PtNi<sub>4</sub>Zn intermetallic (Cmmm, #65), ferromagnetic
functional: GGA-PBEsol
formation energy: -0.14 eV atom⁻¹

NbRu2Ni3Al4 (P4mm)
functional: r²SCAN
density of states N(E) averaged over approximately E<sub>F</sub> ± 0.2 eV: 0.543 states/eV per atom

FeCoPt<sub>2</sub>Ni<sub>4</sub> intermetallic (P-4m2, #115)
functional: GGA-PBEsol
volume per atom: 11.8 Å³ per atom

calcium scandium oxide (CaSc<sub>2</sub>O<sub>4</sub>) (Pnma, #62)
functional: MN12-SX
computed band gap: 5.47 eV

Mn<sub>5</sub>Co<sub>6</sub>Ga intermetallic (Cmmm, #65)
functional: HSE
remark: doubtful: the cell isn't fully relaxed
computed band gap: 0.00 eV

BeHg3Se3Te (Amm2)
functional: HSE
formation energy: -0.31 eV atom⁻¹

tantalum tungsten telluride (TaW<sub>3</sub>Te<sub>8</sub>) (P-6m2, #187)
functional: HSEsol
computed band gap: 0.00 eV

MnSrNa<sub>2</sub>P<sub>2</sub>O<sub>8</sub> (P-3m1, #164)
functional: revTPSS
net spin moment: 0.36 μB per atom

SrSiF<sub>6</sub> (R-3, #148)
functional: sX-LDA
computed band gap: 10.08 eV

Ta<sub>3</sub>PdIr<sub>2</sub> intermetallic (P4/mmm, #123)
functional: r²SCAN
density of states N(E) averaged over approximately E<sub>F</sub> ± 0.2 eV: 0.707 states/eV per atom

CdHg3S2TeSe (Imm2), Imm2 order with 100% unlike pairs
functional: GGA-PBEsol
E − E(Amm2 ordering): -8.199 meV atom⁻¹

La<sub>3</sub>RuGa intermetallic (Fmmm, #69), +4.5% shear deformation between [001] and [100]
functional: GGA-PBEsol
density of states N(E) averaged over approximately E<sub>F</sub> ± 0.2 eV: 0.751 states/eV per atom
strain-induced change in total energy: 2.315 meV atom⁻¹
shear stress component: 0.651 GPa